{"formula": "free-standing (001) slab of polar orthorhombic (Pca21) Hf₀.₅Zr₀.₅O₂ with 6 cation layers", "case": "polar axis c, Hf and Zr in alternate planes, with 2 × (O added as a peroxide) on each face per 26 Å² cell, faces named by its polarization as cut", "xc": "r²SCAN+rVV10", "remark": "not checked against measurements; the film left that phase as it relaxed, and what it became depends on the search", "excess energy per surface area (mean of both faces, relative to the crystal and free O2 at 0 K) [J/m²]": 2.188, "energy relative to the bulk monoclinic (P21/c) phase and free O2 at 0 K [meV per cation]": 641.1, "vacuum level at the polarization's positive face minus that at its negative face [eV]": -1.07}